Ba2Sr2Ag [P4/mmm] by GGA-PBEsol -> bulk modulus B 16 GPa
CsVN2 [Fd-3m] by r²SCAN -> frequency of the lowest Γ-point optical mode (negative values denote imaginary frequencies) 91.60 cm-1
LaMnSi3 [I4mm] by HSE12s -> density of states within about 0.2 eV of the Fermi energy 0.297 states/eV per atom, C11 218.8 GPa, C12 49.00 GPa, C13 61.37 GPa, C33 180.7 GPa, C44 -62.86 GPa
Ti2Cr [Cmcm], ε_[010] = -2.4%, uniaxial by r²SCAN (remark: without LO-TO splitting) -> highest Γ-point phonon frequency 288 cm-1
Ga5P4Sb [R3m] by PET-OMat-S (machine-learned potential) -> frequency of the lowest Γ-point optical mode (negative values denote imaginary frequencies) 42.24 cm-1, κl,avg (300 K) 14.38 W m⁻¹ K⁻¹, lattice thermal conductivity perpendicular to the c axis at room temperature 17.86 W m⁻¹ K⁻¹, κph ∥ c at room temperature 7.419 W m⁻¹ K⁻¹, mean κ_lat of the monoisotopic crystal at room temperature 14.79 W m⁻¹ K⁻¹
V6RhPd [Pm-3] by SevenNet-0 (machine-learned potential) -> polycrystalline longitudinal elastic wave velocity vl 5.920 km/s, isotropic aggregate VS 2.295 km/s, elastic-constant Debye temperature TD 322.7 K
TaSi4C5 [P3m1] by GFN1-xTB (tight binding) (remark: doubtful: the cell is unstable against strain in DFT) -> C44 71.10 GPa, ν (Hill average) 0.275, polycrystalline longitudinal elastic wave velocity vl 7.946 km/s, isotropic aggregate VS 4.425 km/s, elastic-constant Debye temperature TD 644.4 K
ordered AlP0.5Sb0.5 [R3m], under 3 GPa by r²SCAN -> frequency of the lowest Γ-point optical mode (negative values denote imaginary frequencies) 74.89 cm-1, κl,avg (300 K) 42.07 W m⁻¹ K⁻¹, lattice thermal conductivity perpendicular to the c axis at room temperature 46.38 W m⁻¹ K⁻¹, κph ∥ c at room temperature 33.47 W m⁻¹ K⁻¹, mean κ_lat of the monoisotopic crystal at room temperature 43.12 W m⁻¹ K⁻¹
CaCd2Ag2 [I4/mmm] by PET-OMat-S (machine-learned potential) -> formation energy per atom -0.16 eV atom⁻¹
zirconium germanate [Cmmm] by r2SCAN0 -> calculated minimum direct band gap 4.275 eV
Ti2W2CN3 [Pmm2] by HSE -> formation energy per atom -0.65 eV atom⁻¹
barium hexafluorogermanate [Fm-3m] by DFT-LDA -> frequency of the lowest Γ-point optical mode (negative values denote imaginary frequencies) -55.13 cm-1